Crystal & Space group & System & Method & Remark & Result \\
\hline
half-Heusler BiRhZr(100) surface & - & terminated by a half layer of Rh over ZrBi, from the bulk band edges & r2SCAN & - & conduction band minimum below the vacuum level 3.02 eV \\
Lu2In & P63/mmc & (11-20) surface, ending in Lu2In over Lu2In & r2SCAN & - & outward displacement of the outermost In atoms relative to the slab centre -0.04 Å \\
lithium hexahydridoplatinate(IV) & Fm-3m & Pt vacancy defect (VPt) & r²SCAN with HSE06 band edges & - & zero-phonon transition energy for hole capture by the q = 0 defect 3.29 eV; relaxation energy for hole capture in charge state 0 2.72 eV \\
beta-gallium sesquioxide & C2/m & Li–Cl complex (LiGa–ClO) & PBE0 & the host may rearrange around Cl_O–Li_Ga(+2) & binding energy Eb for Cl_{O}⁺ + Li_{Ga}⁺ → (Cl_{O}–Li_{Ga})²⁺ (positive means attraction) 0.83 eV \\